{"compound": "Ba2 In7 Sn1", "space_group": "P4̄m2, no. 115", "system": "1 GPa", "method": "r2SCAN meta-GGA", "volume [Å³ per atom]": 29.9}